First-principles data

* reduced-density amorphous InGaZnO₄ (ρ = 4.75 g cm⁻³), O atom (bonded to 2 Ga and 1 Zn; 3.61 Å from the defect) at an O vacancy holding one H (charge +1; as H on metal; the missing O was bonded to 2 In and 1 Ga; nearest metals Ga at 1.9 Å, In at 2.4 Å, In at 2.9 Å, Zn at 3.3 Å and Zn at 4.0 Å): LAK on r2SCAN geometries (remark: such values missed their lab check; a learned potential made the glass) C_Q (e²qQ/h) of ¹⁷O 5.08 MHz